{"formula": "Zr9Ir7In14", "sg": "Fm-3m", "xc": "r²SCAN", "formation energy [eV per atom]": -0.62}
{"formula": "C10H10S8", "sg": "P-1", "xc": "r²SCAN+rVV10", "formation energy [eV per atom]": 0.09}
{"formula": "MnICl", "sg": "P21/m", "xc": "r²SCAN+U+rVV10", "formation energy [eV per atom]": -1.22}
{"formula": "gold vanadium telluride (AuVTe4)", "sg": "P2_1/c", "xc": "r²SCAN+rVV10", "formation energy [eV per atom]": -0.26}
{"formula": "cobalt titanium telluride (CoTi4Te4)", "sg": "Ibam", "xc": "r²SCAN+rVV10", "formation energy [eV per atom]": -0.72}
{"formula": "Pb2Cu3O2(NO3)2(SeO3)2", "sg": "Cmc21", "xc": "r²SCAN+rVV10", "formation energy [eV per atom]": -0.83}
{"formula": "intermetallic TiMn3Pd12", "sg": "P4/mmm", "xc": "r²SCAN", "formation energy [eV per atom]": -0.44}
{"formula": "CsKPbSe2", "sg": "C2/m", "xc": "r²SCAN+rVV10", "formation energy [eV per atom]": -1.01}